Relaxed structures from a DFT study of a Si vacancy near the interface of HfO2/SiO2 on Si(001)

They can include metastable forms and reference structures, such as a clean host or a free molecule. Learned potentials proposed many of the starting structures, and made any amorphous part.

A periodic cell (H4Hf33O130Si121, charge +4), relaxed in r2SCAN:
288
Lattice="10.8885 0 0 0 10.8885 0 1.0762 -0.3654 37.9438" pbc="T T T"
O 2.869 2.746 0.222
Si 4.052 3.862 0.226
Si 9.483 9.264 0.203
Si 2.037 7.036 0.294
O 8.353 8.107 0.28
Si 1.603 1.736 0.37
Si 7.226 6.955 0.449
Si 4.143 9.394 0.358
Si 7.548 1.805 0.486
Si 9.225 3.59 0.539
Si 2.864 0.051 1.599
Si 0.281 8.139 1.551
Si 8.503 0.029 1.708
Si 5.714 2.78 1.653
Si 3.048 5.466 1.726
Si 5.659 8.199 1.728
Si 0.111 2.766 1.848
Si 8.345 5.363 1.79
Si 4.306 1.377 2.944
Si 1.587 4.146 3.038
Si 9.812 6.781 2.965
Si 1.567 9.531 2.979
Si 7.066 9.565 3.014
Si 4.367 6.812 3.106
Si 9.806 1.293 3.181
Si 6.961 4.096 3.157
Si 5.666 0.027 4.379
Si 2.962 2.732 4.376
Si 0.237 5.476 4.439
Si 2.941 8.193 4.4
Si 8.433 8.154 4.366
Si 8.383 2.698 4.463
Si 5.664 5.466 4.533
Si 0.285 10.829 4.491
Si 7.019 1.341 5.788
Si 1.642 1.362 5.776
Si 4.276 4.077 5.797
Si 9.772 4.08 5.78
Si 1.591 6.832 5.772
Si 7.08 6.832 5.798
Si 4.322 9.549 5.756
Si 9.77 9.477 5.781
Si 8.402 -0.043 7.128
Si 0.264 2.712 7.142
Si 5.666 2.719 7.136
Si 2.925 5.462 7.146
Si 5.689 8.197 7.147
Si 2.982 0.013 7.17
Si 8.417 5.439 7.163
Si 0.232 8.146 7.175
Si 9.777 1.32 8.46
Si 4.352 1.375 8.527
Si 1.595 4.098 8.518
Si 7.031 4.064 8.489
Si 4.304 6.821 8.479
Si 9.764 6.789 8.538
Si 1.603 9.517 8.504
Si 7.062 9.522 8.536
Si 8.401 2.658 9.806
Si 5.66 5.452 9.82
Si 5.729 0.03 9.886
Si 11.104 -0.044 9.86
Si 3.008 2.77 9.866
Si 11.102 5.423 9.9
Si 8.393 8.126 9.919
Si 2.971 8.179 9.881
Si 1.629 1.357 11.102
Si 9.682 4.023 11.184
Si 6.997 6.729 11.249
Si 1.583 6.809 11.221
Si 4.391 9.541 11.21
Si 7.089 1.377 11.29
Si 4.393 4.124 11.275
Si 9.735 9.501 11.284
Si 11.119 2.661 12.429
Si 3.073 0.123 12.459
Si 5.918 2.914 12.64
Si 8.173 5.179 12.577
Si 2.955 5.474 12.588
Si 11.068 8.088 12.616
Si 5.733 8.177 12.626
Si 8.33 -0.086 12.706
Si 1.563 4.022 13.75
Si 1.687 9.58 13.715
Si 9.892 1.226 13.859
Si 9.613 6.641 13.914
Si 4.456 1.438 13.967
Si 4.154 7.019 13.952
Si 7.018 9.449 14.188
Si 2.718 2.541 15.11
Si 10.975 5.182 15.099
Si 0.66 0.146 15.197
Si 3.278 8.871 15.276
Si 5.156 10.46 15.283
Si 9.089 2.693 15.399
Si 8.234 7.779 15.47
O 1.692 1.346 15.558
Si 5.5 6.214 15.605
O 9.906 4.023 15.707
O 7.002 6.687 15.771
H 0.844 5.869 16.162
O 3.042 3.377 16.448
O 8.047 2.224 16.488
O 11.232 10.254 16.579
H 5.458 -0.063 16.694
O 2.506 8.677 16.71
O 4.884 5.592 16.902
O 8.893 8.062 16.922
Si 1.281 9.352 17.602
O 6.369 3.652 17.743
O 9.996 5.895 17.926
Si 7.723 2.796 18.039
Si 2.518 3.359 18.005
O 0.988 3.946 18.04
Si 5.207 4.673 18.244
Si 9.762 7.477 18.207
O 11.208 8.205 18.177
O 9.139 3.494 18.419
O 2.616 1.849 18.519
O 3.74 4.182 18.716
Si 10.438 4.496 18.659
O 1.944 10.239 18.749
O 7.268 1.599 18.973
O 5.916 5.573 19.346
Si 2.042 0.761 19.576
O 8.967 7.735 19.596
O 11.431 1.289 19.897
O 6.613 10.116 19.96
O 10.669 4.76 20.2
O 9.072 0.364 20.316
Si 7.459 0.596 20.253
O 2.935 0.614 20.887
Si 6.383 5.211 20.877
Si 10.325 1.07 21.044
O 7.823 4.53 21.048
Si 9.182 8.023 21.206
Hf 5.974 8.856 21.343
O 5.274 4.169 21.459
O 6.394 6.703 21.515
O 10.389 8.968 21.473
O 3.251 5.778 21.646
O 7.051 1.242 21.654
O 4.126 8.253 21.81
O 9.998 2.461 21.874
Hf 9.694 4.495 21.87
O 7.863 8.633 22.031
O 9.294 6.615 22.053
O 1.534 7.712 22.122
O 2.841 3.163 22.174
Si 3.872 4.391 22.209
O 10.915 0.284 22.328
Si 3.003 7.213 22.343
O 5.346 10.331 22.582
Hf 3.147 1.061 22.825
O 11.285 4.85 23.129
Hf 0.666 9.246 23.089
O 2.546 9.977 23.267
Hf 7.578 6.705 23.352
Hf 6.56 0.886 23.56
O 4.893 2.007 23.604
O 1.547 1.824 23.7
O 6.464 5.065 23.796
O 3.816 4.641 23.855
O 8.85 4.902 23.928
Hf 10.402 1.55 23.968
O 8.383 2.023 23.991
O 3.342 7.251 24.017
O 5.867 7.678 24.013
Hf 4.405 9.236 24.137
Hf 1.824 3.845 24.167
O 11.455 7.847 24.63
Hf 10.424 6.056 24.739
O 10.623 10.613 24.726
O 8.74 7.495 24.789
O 6.196 10.181 24.892
O 3.689 0.366 25.031
Hf 7.483 3.645 25.003
Hf 5.028 5.967 24.967
O 10.979 3.106 25.243
O 1.373 5.502 25.458
O 6.571 1.703 25.556
Hf 4.533 2.239 25.739
O 2.695 3.024 25.881
O 5.573 4.05 25.903
Hf 2.14 7.343 25.993
O 3.701 8.799 26.025
O 6.696 6.293 26.298
O 3.749 6.057 26.492
O 8.584 9.791 26.518
O 9.777 6.008 26.605
Hf 6.797 -0.235 26.763
O 1.433 0.799 26.841
Hf 8.285 7.614 26.785
Hf 10.501 10.44 26.776
O 7.98 3.776 26.895
O 1.259 9.136 26.852
Hf 2.995 10.499 26.894
O 9.904 1.476 27.008
Hf 0.915 2.737 27.14
O 4.673 0.895 27.342
O 6.491 8.813 27.548
Hf 6.492 4.935 27.874
O 9.956 7.958 28.017
O 1.917 6.913 28.053
O 7.252 1.14 28.189
O 10.371 3.925 28.2
O 2.227 3.801 28.305
Hf 8.856 2.508 28.359
O 4.891 3.656 28.409
Hf 3.353 5.489 28.464
O 8.004 6.186 28.54
Hf 9.936 5.867 28.736
O 5.204 6.39 28.833
O 2.75 9.727 28.844
O 10.604 10.349 28.863
Hf 11.708 8.528 28.954
Hf 5.583 1.888 29.182
O 0.909 1.879 29.344
O 7.277 3.483 29.392
Hf 5.762 8.326 29.375
O 5.386 10.469 29.632
O 3.72 1.508 29.9
O 11.049 6.954 30.113
Hf 2.347 2.975 30.178
O 9.253 1.888 30.266
O 2.896 5.128 30.364
O 7.375 8.208 30.366
Hf 3.586 10.359 30.492
Hf 10.884 0.503 30.565
O 9.519 4.667 30.746
O 4.392 8.466 30.882
O 0.924 9.375 30.869
O 5.851 2.49 31.229
Hf 7.916 3.245 31.367
O 1.935 0.868 31.604
O 1.053 3.703 31.642
Si 10.572 4.512 31.947
Si 7.7 8.422 31.93
O 3.5 3.394 32.056
O 7.072 4.927 32.082
Hf 11.149 7.871 32.089
O 9.16 7.87 32.225
O 9.875 0.097 32.27
O 2.384 7.224 32.255
O 7.44 9.971 32.303
Hf 2.506 5.197 32.415
Si 4.823 2.603 32.486
O 11.224 5.825 32.618
O 7.81 1.733 32.661
O 3.215 9.848 32.697
O 6.494 7.601 32.756
Si 8.401 0.257 32.896
O 4.248 1.143 32.925
O 4.716 5.95 32.941
Hf 4.055 7.964 32.918
Si 2.742 0.481 32.977
O 9.777 3.593 33.072
Si 6.365 5.949 33.071
O 5.435 3.326 33.83
O 11.221 8.705 33.918
O 1.926 0.781 34.315
O 2.415 5.186 34.406
O 8.268 0.06 34.535
O 7.178 5.845 34.505
Si 9.987 3.442 34.707
O 3.421 7.622 34.821
O 11.506 2.891 35.105
O 8.809 2.515 35.298
Si 5.113 2.795 35.329
O 9.64 4.908 35.3
O 9.267 7.466 35.279
Si 10.774 8.119 35.322
Si 1.955 1.966 35.41
O 3.491 2.543 35.382
Si 8.488 6.055 35.43
Si 2.444 6.453 35.386
Si 7.815 1.246 35.512
O 6.204 1.585 35.539
O 11.841 6.991 35.783
O 5.441 3.806 36.603
O 10.804 9.222 36.587
O 1.862 1.276 36.905
O 2.89 5.865 36.876
O 8.14 0.765 37.041
O 7.875 5.989 36.964
H 5.86 9.598 37.093
H 10.841 3.706 37.201
O 4.129 7.886 37.894

A periodic cell (H4Hf33O130Si121, charge +3, net moment 1 μB), relaxed in r2SCAN:
288
Lattice="10.8885 0 0 0 10.8885 0 1.0762 -0.3654 37.9438" pbc="T T T"
O 2.871 2.74 0.213
Si 4.056 3.855 0.246
Si 9.49 9.263 0.222
Si 2.039 7.034 0.317
O 8.351 8.111 0.268
Si 1.607 1.732 0.387
Si 4.143 9.39 0.38
Si 7.545 1.797 0.51
Si 7.232 6.955 0.465
Si 9.223 3.582 0.56
Si 2.861 0.047 1.612
Si 0.281 8.135 1.552
Si 8.505 0.022 1.714
Si 5.709 2.772 1.656
Si 3.05 5.46 1.73
Si 5.662 8.193 1.739
Si 8.349 5.365 1.799
Si 0.114 2.762 1.858
Si 4.3 1.373 2.96
Si 9.821 6.781 2.98
Si 1.561 9.526 2.987
Si 7.064 9.565 3.029
Si 1.586 4.147 3.052
Si 4.367 6.805 3.115
Si 9.8 1.291 3.189
Si 6.955 4.095 3.151
Si 5.659 0.023 4.395
Si 2.954 2.729 4.388
Si 2.939 8.187 4.405
Si 8.433 8.151 4.375
Si 8.369 2.7 4.463
Si 0.243 5.477 4.46
Si 5.665 5.455 4.537
Si 0.277 10.824 4.496
Si 7.005 1.35 5.796
Si 1.622 1.362 5.783
Si 4.276 4.072 5.804
Si 9.751 4.086 5.78
Si 1.609 6.829 5.796
Si 7.079 6.822 5.798
Si 4.313 9.538 5.768
Si 9.764 9.477 5.791
Si 8.386 -0.036 7.13
Si 0.23 2.717 7.143
Si 2.967 0.011 7.172
Si 5.653 2.722 7.162
Si 8.404 5.438 7.185
Si 2.957 5.459 7.178
Si 0.229 8.142 7.183
Si 5.689 8.175 7.153
Si 9.732 1.338 8.47
Si 4.325 1.37 8.534
Si 1.571 4.105 8.496
Si 7.008 4.075 8.523
Si 4.364 6.792 8.538
Si 9.762 6.791 8.548
Si 1.593 9.518 8.509
Si 7.049 9.515 8.524
Si 11.076 -0.026 9.848
Si 8.346 2.664 9.85
Si 2.959 2.778 9.847
Si 5.702 -0.001 9.878
Si 11.1 5.415 9.905
Si 8.391 8.146 9.916
Si 2.979 8.167 9.868
Si 5.723 5.444 9.968
Si 1.587 1.362 11.092
Si 9.689 4.011 11.179
Si 1.597 6.81 11.211
Si 4.38 9.508 11.218
Si 7.005 1.344 11.296
Si 4.287 4.112 11.29
Si 9.713 9.524 11.277
Si 7.14 6.773 11.374
Si 2.986 0.07 12.42
Si 11.085 2.64 12.45
Si 11.189 8.225 12.538
Si 5.614 2.709 12.644
Si 2.925 5.516 12.645
Si 8.357 -0.023 12.698
Si 8.497 5.321 12.736
Si 5.692 8.135 12.666
Si 1.333 4.21 13.766
Si 1.666 9.632 13.774
Si 9.776 1.336 13.939
Si 4.169 1.399 13.943
Si 6.929 4.051 14.011
Si 4.229 6.928 14.078
Si 6.906 9.588 14.117
Si 10.217 5.32 14.494
Si 2.481 2.651 15.108
Si 0.534 0.213 15.201
Si 8.595 2.903 15.199
H 10.387 6.608 15.225
Si 5.823 5.73 15.309
Si 3.256 8.792 15.273
Si 5.011 10.501 15.297
O 9.594 4.184 15.527
O 1.492 1.463 15.63
O 7.128 6.725 15.658
Si 7.901 8.1 15.772
O 3.052 3.398 16.411
O 8.169 2.121 16.548
O 11.185 10.255 16.571
H 5.38 0.014 16.682
O 2.461 8.658 16.711
O 5.141 5.497 16.75
O 8.853 8.162 17.035
Si 1.276 9.402 17.582
O 6.478 3.585 17.797
O 10.058 5.961 17.918
Si 7.849 2.741 18.032
Si 2.592 3.44 17.981
O 1.071 4.044 18.038
Si 5.339 4.681 18.146
O 11.198 8.298 18.249
Si 9.798 7.51 18.277
O 9.225 3.525 18.422
O 2.683 1.948 18.555
O 3.843 4.263 18.63
Si 10.501 4.541 18.628
O 1.984 10.322 18.681
O 7.404 1.576 19.02
O 6.007 5.586 19.292
Si 2.09 0.818 19.547
O 8.986 7.726 19.659
O 0.586 1.327 19.889
O 6.685 10.091 19.977
O 10.703 4.804 20.187
Si 7.544 0.566 20.276
O 9.152 0.304 20.375
Si 6.422 5.217 20.83
O 2.969 0.618 20.868
Si 10.396 1.068 21.049
O 7.861 4.545 21.067
Si 9.208 8.022 21.263
Hf 6.011 8.841 21.349
O 5.304 4.188 21.426
O 6.425 6.698 21.505
O 10.402 8.978 21.535
O 7.12 1.204 21.68
O 3.267 5.776 21.652
Hf 9.739 4.495 21.844
O 4.161 8.246 21.835
O 10.04 2.454 21.882
O 9.34 6.611 22.099
O 1.565 7.72 22.132
O 7.883 8.619 22.081
O 2.883 3.158 22.16
Si 3.909 4.39 22.192
O 11.028 0.3 22.326
Si 3.03 7.209 22.354
O 5.38 10.319 22.59
Hf 3.184 1.058 22.802
O 11.318 4.839 23.134
Hf 0.71 9.254 23.111
O 2.595 9.978 23.275
Hf 7.598 6.671 23.357
Hf 6.598 0.865 23.57
O 4.929 1.989 23.602
O 1.606 1.829 23.717
O 3.856 4.629 23.845
O 6.488 5.037 23.811
O 8.881 4.883 23.941
Hf 10.45 1.557 23.959
O 8.426 2.005 24.011
O 3.364 7.24 24.03
O 5.89 7.65 24.025
Hf 4.44 9.223 24.143
Hf 1.866 3.846 24.169
O 11.481 7.846 24.644
Hf 10.449 6.05 24.734
O 10.656 10.62 24.727
O 8.755 7.476 24.796
O 6.234 10.16 24.902
Hf 7.52 3.629 25.011
Hf 5.053 5.948 24.978
O 3.731 0.353 25.052
O 11.018 3.096 25.248
O 1.398 5.497 25.46
O 6.602 1.687 25.564
Hf 4.561 2.223 25.736
O 2.732 3.028 25.892
O 5.603 4.034 25.921
Hf 2.167 7.335 26.002
O 3.729 8.788 26.035
O 6.718 6.286 26.312
O 3.773 6.043 26.501
O 8.62 9.783 26.524
O 9.809 6.004 26.608
Hf 6.835 -0.241 26.769
O 1.47 0.794 26.849
Hf 8.314 7.602 26.789
Hf 10.536 10.44 26.78
O 8.01 3.768 26.906
O 1.289 9.133 26.863
Hf 3.031 10.491 26.904
O 9.939 1.472 27.023
Hf 0.948 2.733 27.145
O 4.702 0.898 27.357
O 6.522 8.813 27.56
Hf 6.52 4.926 27.882
O 9.984 7.948 28.027
O 1.945 6.908 28.063
O 7.282 1.135 28.2
O 10.402 3.921 28.207
O 2.255 3.796 28.316
Hf 8.887 2.504 28.37
O 4.917 3.662 28.435
Hf 3.384 5.483 28.477
O 8.035 6.176 28.545
Hf 9.967 5.863 28.742
O 5.232 6.39 28.843
O 2.78 9.721 28.858
O 10.632 10.343 28.868
Hf 0.845 8.522 28.965
Hf 5.609 1.885 29.191
O 0.936 1.873 29.354
O 7.305 3.475 29.402
Hf 5.786 8.324 29.384
O 5.414 10.47 29.646
O 3.746 1.505 29.91
O 11.077 6.948 30.121
Hf 2.372 2.971 30.189
O 9.282 1.884 30.276
O 2.919 5.124 30.375
O 7.397 8.199 30.375
Hf 3.615 10.358 30.506
Hf 10.909 0.497 30.574
O 9.544 4.663 30.752
O 4.419 8.465 30.894
O 0.943 9.37 30.879
O 5.872 2.491 31.24
Hf 7.94 3.242 31.378
O 1.958 0.862 31.612
O 1.075 3.697 31.651
Si 7.723 8.414 31.939
Si 10.594 4.507 31.956
O 3.521 3.389 32.067
O 7.093 4.924 32.089
Hf 11.173 7.867 32.104
O 9.183 7.859 32.229
O 9.898 0.092 32.278
O 2.406 7.219 32.263
O 7.466 9.963 32.31
Hf 2.527 5.192 32.43
Si 4.845 2.6 32.499
O 11.247 5.819 32.626
O 7.832 1.724 32.66
O 3.235 9.843 32.706
O 6.517 7.595 32.766
Si 8.424 0.251 32.906
O 4.27 1.135 32.926
O 4.738 5.946 32.949
Hf 4.076 7.959 32.933
Si 2.763 0.477 32.988
O 9.794 3.59 33.078
Si 6.387 5.943 33.083
O 5.453 3.321 33.843
O 11.233 8.704 33.928
O 1.943 0.775 34.322
O 2.439 5.185 34.416
O 8.285 0.057 34.543
O 7.196 5.838 34.514
Si 10.003 3.437 34.717
O 3.439 7.618 34.828
O 11.523 2.886 35.104
O 8.822 2.509 35.296
Si 5.129 2.791 35.346
O 9.656 4.904 35.305
O 9.282 7.461 35.279
Si 10.787 8.12 35.337
Si 1.97 1.959 35.424
O 3.506 2.535 35.38
Si 8.504 6.051 35.447
Si 2.462 6.45 35.404
Si 7.832 1.241 35.526
O 6.22 1.578 35.542
O 11.856 6.986 35.78
O 5.452 3.8 36.616
O 10.818 9.217 36.598
O 1.872 1.27 36.913
O 2.902 5.866 36.889
O 8.159 0.763 37.05
O 7.888 5.985 36.974
H 5.864 9.595 37.117
H 10.83 3.682 37.211
O 4.131 7.883 37.901

A periodic cell (H4Hf33O130Si121, charge +1, net moment 1 μB), relaxed in r2SCAN:
288
Lattice="10.8885 0 0 0 10.8885 0 1.0762 -0.3654 37.9438" pbc="T T T"
O 2.889 2.742 0.159
O 8.354 8.128 0.213
Si 9.499 9.282 0.247
Si 4.068 3.868 0.272
Si 1.622 1.747 0.409
Si 2.042 7.062 0.354
Si 4.143 9.405 0.415
Si 7.24 6.981 0.49
Si 7.549 1.816 0.551
Si 9.223 3.6 0.599
Si 0.282 8.162 1.533
Si 2.862 0.068 1.616
Si 5.713 2.796 1.647
Si 8.522 0.037 1.704
Si 3.066 5.48 1.709
Si 5.672 8.21 1.743
Si 8.353 5.4 1.806
Si 0.138 2.782 1.855
Si 4.311 1.393 2.977
Si 9.837 6.816 3.005
Si 1.565 9.542 2.996
Si 7.074 9.593 3.043
Si 1.602 4.177 3.067
Si 4.377 6.819 3.123
Si 9.814 1.312 3.189
Si 6.962 4.117 3.158
Si 5.669 0.045 4.394
Si 8.383 2.721 4.447
Si 2.969 2.759 4.38
Si 2.952 8.206 4.391
Si 8.441 8.185 4.373
Si 0.286 -0.038 4.489
Si 0.274 5.512 4.458
Si 5.679 5.483 4.534
Si 1.639 1.386 5.778
Si 7.016 1.382 5.802
Si 4.295 4.095 5.813
Si 9.766 4.118 5.769
Si 1.643 6.86 5.818
Si 7.09 6.852 5.806
Si 9.771 9.517 5.802
Si 4.324 9.554 5.77
Si 8.388 0.006 7.14
Si 0.244 2.752 7.122
Si 2.983 0.038 7.159
Si 5.671 2.756 7.168
Si 3.007 5.495 7.197
Si 8.424 5.466 7.171
Si 0.246 8.178 7.168
Si 5.698 8.198 7.156
Si 4.339 1.392 8.532
Si 9.762 1.384 8.472
Si 1.608 4.112 8.48
Si 7.04 4.112 8.534
Si 9.77 6.832 8.534
Si 1.615 9.543 8.498
Si 7.045 9.547 8.531
Si 4.429 6.811 8.599
Si 11.099 0.017 9.821
Si 5.7 0.027 9.889
Si 8.354 2.711 9.88
Si 2.987 2.809 9.855
Si 11.134 5.469 9.872
Si 2.986 8.183 9.865
Si 8.414 8.194 9.912
Si 5.845 5.474 10.056
Si 1.599 1.387 11.079
Si 9.809 4.021 11.129
Si 1.589 6.848 11.212
Si 4.369 9.521 11.213
Si 9.736 9.594 11.236
Si 7.02 1.362 11.308
Si 4.332 4.139 11.295
Si 7.304 6.844 11.517
Si 2.909 0.012 12.446
Si 11.079 2.642 12.493
Si 10.997 8.119 12.541
Si 2.937 5.534 12.611
Si 8.32 -0.047 12.694
Si 5.603 2.693 12.652
Si 5.705 8.185 12.691
Si 9.225 6.683 13.357
Si 1.469 4.112 13.753
Si 1.558 9.545 13.773
Si 4.193 1.303 13.927
Si 9.748 1.314 13.938
Si 6.792 3.995 14.148
Si 4.212 6.935 14.05
Si 6.961 9.526 14.187
Si 10.56 5.247 14.725
Si 2.564 2.547 15.089
Si 0.507 0.178 15.197
Si 8.62 2.928 15.17
Si 3.225 8.778 15.231
Si 5.035 10.428 15.272
Si 5.732 5.748 15.354
Si 8.158 7.759 15.352
O 1.512 1.404 15.589
O 9.669 4.141 15.562
H 11.061 6.305 15.644
O 6.964 6.74 15.762
O 3.079 3.294 16.425
O 8.166 2.141 16.522
O 11.182 10.267 16.606
H 5.286 -0.029 16.676
O 2.47 8.659 16.702
O 4.998 5.454 16.771
O 8.988 7.959 16.758
Si 1.261 9.354 17.566
O 6.487 3.611 17.791
O 10.06 5.865 17.935
Si 7.835 2.729 18.005
Si 2.59 3.338 17.974
O 1.071 3.947 18.037
Si 5.287 4.645 18.14
Si 9.781 7.446 18.114
O 11.199 8.213 18.187
O 9.225 3.449 18.466
O 2.66 1.842 18.551
Si 10.51 4.462 18.628
O 3.827 4.146 18.671
O 1.935 10.223 18.742
O 7.353 1.567 18.989
O 5.931 5.558 19.301
O 8.973 7.723 19.526
Si 2.053 0.74 19.554
O 11.449 1.282 19.905
O 6.628 10.1 19.963
Si 7.495 0.571 20.249
O 10.731 4.722 20.192
O 9.1 0.297 20.366
Si 6.385 5.188 20.817
O 2.928 0.579 20.891
Si 10.351 1.042 21.044
O 7.831 4.526 21.057
Si 9.197 7.991 21.135
Hf 5.989 8.823 21.309
O 5.291 4.151 21.448
O 6.38 6.671 21.495
O 10.394 8.933 21.471
O 7.078 1.212 21.659
O 3.266 5.759 21.651
Hf 9.72 4.476 21.815
O 10.011 2.429 21.885
O 4.138 8.242 21.854
O 9.308 6.588 22.006
O 7.874 8.589 21.983
O 1.547 7.685 22.131
O 2.855 3.146 22.175
Si 3.894 4.369 22.199
O 10.954 0.261 22.331
Si 3.015 7.188 22.353
O 5.378 10.295 22.575
Hf 3.148 1.038 22.809
O 11.294 4.827 23.127
Hf 0.67 9.222 23.078
Hf 7.593 6.661 23.303
O 2.553 9.955 23.276
Hf 6.573 0.862 23.548
O 4.905 1.979 23.59
O 1.562 1.811 23.703
O 6.477 5.038 23.805
O 3.837 4.616 23.851
O 8.863 4.884 23.919
Hf 10.417 1.538 23.956
O 8.397 2.001 24.001
O 3.35 7.22 24.028
O 5.886 7.642 24.008
Hf 4.426 9.203 24.115
Hf 1.838 3.83 24.16
O 11.458 7.832 24.632
Hf 10.431 6.037 24.727
O 10.627 10.604 24.729
O 8.734 7.466 24.765
O 6.207 10.16 24.893
O 3.702 0.351 25.031
Hf 7.502 3.628 25
Hf 5.045 5.946 24.97
O 10.994 3.085 25.246
O 1.381 5.487 25.454
O 6.581 1.686 25.551
Hf 4.545 2.218 25.722
O 2.71 3.011 25.881
O 5.588 4.03 25.912
Hf 2.152 7.327 25.992
O 3.713 8.782 26.014
O 6.7 6.287 26.311
O 3.761 6.04 26.494
O 8.595 9.78 26.513
O 9.785 6.004 26.597
Hf 6.809 -0.238 26.759
O 1.45 0.785 26.841
Hf 8.298 7.6 26.768
Hf 10.516 10.428 26.779
O 7.995 3.77 26.894
O 1.276 9.126 26.851
Hf 3.013 10.483 26.887
O 9.921 1.463 27.023
Hf 0.934 2.725 27.145
O 4.686 0.889 27.339
O 6.496 8.819 27.553
Hf 6.508 4.928 27.881
O 9.973 7.955 28.005
O 1.935 6.908 28.054
O 7.264 1.141 28.189
O 10.388 3.925 28.195
O 2.244 3.797 28.306
Hf 8.873 2.506 28.367
O 4.908 3.664 28.43
Hf 3.373 5.484 28.476
O 8.022 6.184 28.538
Hf 9.954 5.868 28.74
O 5.222 6.393 28.838
O 2.771 9.725 28.847
O 10.62 10.343 28.867
Hf 0.835 8.524 28.963
Hf 5.598 1.886 29.199
O 0.928 1.878 29.344
O 7.299 3.484 29.397
Hf 5.77 8.333 29.384
O 5.404 10.488 29.648
O 3.73 1.513 29.894
O 11.065 6.954 30.106
Hf 2.361 2.981 30.191
O 9.278 1.89 30.264
O 2.907 5.125 30.368
O 7.384 8.217 30.37
Hf 3.597 10.366 30.506
Hf 10.902 0.502 30.575
O 9.543 4.673 30.74
O 4.405 8.477 30.883
O 0.941 9.375 30.873
O 5.86 2.508 31.234
Hf 7.934 3.256 31.384
O 1.948 0.872 31.605
O 1.066 3.702 31.649
Si 7.719 8.421 31.937
Si 10.587 4.517 31.954
O 3.515 3.398 32.062
O 7.086 4.936 32.086
Hf 11.173 7.881 32.124
O 9.182 7.864 32.202
O 9.89 0.102 32.271
O 2.405 7.225 32.254
O 7.467 9.968 32.314
Hf 2.524 5.198 32.448
Si 4.839 2.61 32.508
O 7.823 1.726 32.633
O 11.245 5.83 32.614
O 3.219 9.851 32.693
O 6.513 7.603 32.76
Si 8.419 0.261 32.916
O 4.264 1.135 32.897
O 4.736 5.956 32.946
Hf 4.067 7.967 32.946
Si 2.753 0.488 32.989
O 9.78 3.606 33.069
Si 6.386 5.951 33.095
O 5.451 3.325 33.845
O 11.212 8.723 33.926
O 1.939 0.789 34.319
O 2.443 5.212 34.417
O 8.28 0.081 34.545
O 7.196 5.851 34.516
Si 9.998 3.453 34.723
O 3.426 7.635 34.813
O 11.52 2.894 35.083
O 8.803 2.53 35.264
O 3.501 2.551 35.346
O 9.654 4.926 35.287
O 9.271 7.48 35.255
Si 1.97 1.967 35.44
Si 5.128 2.807 35.368
Si 2.456 6.469 35.429
Si 10.772 8.146 35.354
O 6.215 1.583 35.53
Si 8.5 6.07 35.47
Si 7.829 1.258 35.551
O 11.839 6.995 35.746
O 5.458 3.815 36.618
O 10.824 9.236 36.6
O 1.882 1.282 36.915
O 2.897 5.905 36.899
O 7.891 6.002 36.984
O 8.178 0.8 37.059
H 10.795 3.673 37.224
H 5.873 9.619 37.156
O 4.138 7.904 37.887
